DFT results

[DFT-r2SCAN] Cd2SeTe (001)–V3Si interface: interface energy = 0.982 J/m2
[r2SCAN+rVV10] hexagonal Ru (10-10)/hexagonal PtSn (10-10) junction: ideal work of separation = 3.42 J/m2, shortest distance across the interface = 2.68 Å, work function difference (Ru minus PtSn) = 0.302 eV
[r2SCAN+rVV10] Ir (111) on top of ZrSiO4 (100) (zircon type) (remark: this method failed a lab check: a work of adhesion's change between two substrates): ideal work of separation = 1.09 J/m2, W_adh (upper limit 2 × metal surface energy) = 1.09 J/m2, contact angle θ = 129 °
[DFT-r2SCAN] Li1 N2 O1 Ta4 (#166), ISPIN = 1: ΔE_f = -1.03 eV/atom
[DFT-r2SCAN] (331) As7 Ga8 N1 surface (#216): E_surf = 0.78 J/m2
[r2SCAN+rVV10 with HSE06 band edges] cubic NaCl (110) grown on hexagonal AgAlO2 (10-10): E_v(NaCl) - E_v(AgAlO2) = -2.52 eV, E_c(NaCl) - E_c(AgAlO2) = 1.29 eV
[r2SCAN+rVV10] O12 Te3 W1 (#148): volume per atom = 12.1 Å^3/atom
[DFT-r2SCAN] Co1 Si2 Ta5 (#140): shear modulus of elasticity = 117 GPa, E = 296 GPa
[r2SCAN+rVV10] C1 N3 Ta4 (#187), partner: Al(001): DFT (r2SCAN+rVV10) work of adhesion to the aluminum (001) surface = 4.88 J/m2
[DFT-r2SCAN] Al1 Ga1 N4 Ti1 Zn1 (#7): volume per atom = 11.4 Å^3/atom
[r2SCAN with hybrid band edges] SiN0.8O0.8/4H-SiC (remark: a learned potential made the glass; this method failed a lab check: barrier for electrons): conduction-edge offset (barrier for electrons) = 2.36 eV
[r2SCAN+rVV10] cubic LuPd (100)/cubic LiBr (100) junction (remark: this method failed a lab check: work of separation): ideal work of separation = 0.533 J/m2
[r2SCAN+rVV10 with HSE06 band edges] Pd (001) on top of Sr-terminated SrHfO3 (101) (orthorhombic perovskite type): n-type SBH = 3.15 eV
[DFT-PBEsol] Os1 V2 W2 (#139): B_0 = 297 GPa
[r2SCAN+rVV10 with HSE06 band edges] orthorhombic SrSnO3 (010) grown on monoclinic Li3TaO4 (001): E_v(SrSnO3) - E_v(Li3TaO4) = 0.349 eV, E_c(SrSnO3) - E_c(Li3TaO4) = -2.23 eV
[r2SCAN+rVV10] P63/mmc Ti2AlC(0001) on P-3m1 MgO2H2(0001): shortest distance across the interface = 1.84 Å, interface dipole = 2.68 eV
[r2SCAN+rVV10 with HSE06 band edges] SnSe (100) (Pnma) grown on rhombohedral Al2O3 (0001): E_v(SnSe) - E_v(Al2O3) = 3.56 eV, E_c(SnSe) - E_c(Al2O3) = -3.65 eV
[DFT-r2SCAN] Fe1 Mn1 N2 (#164): ΔE_f = -0.27 eV/atom
[r2SCAN+rVV10] GaS/HfS2 bilayer: E_bind = 13.3 meV/Å², d_int = 3.36 Å, interface dipole = -0.0727 eV
[HSE06+SOC] GaP0.5Sb0.5/AlP on GaAs(001): E_c(AlP) - E_c(GaP0.5Sb0.5) = -0.688 eV, E_v(GaP0.5Sb0.5) - E_v(AlP) = 1.32 eV, calculated band gap of GaP0.5Sb0.5 = 1.25 eV, calculated band gap of AlP = 1.89 eV
[r2SCAN+rVV10] cubic YB12 (110)/cubic MgS (100) junction, lattice match 2: shortest distance across the interface = 1.97 Å, interface dipole = -0.131 eV
[DFT-r2SCAN] B1 Mn1 (#141): ΔE_f = -0.46 eV/atom; vs observed: B1 Mn1 (Pnma): formation enthalpy = -75.31 kJ/mol (298 K)
[HSE06+SOC] InP/ZnTe, coherently strained to (110)-oriented InAs0.3125P0.6875 (remark: this method failed a lab check: barrier for electrons): E_c(ZnTe) - E_c(InP) = 1.22 eV
[r2SCAN+rVV10] P63/mmc TaS2(0001) on Cmc21 WP2(010), fit 3: ideal work of separation = 0.420 J/m2, shortest distance across the interface = 2.84 Å, work function difference (TaS2 minus WP2) = 1.09 eV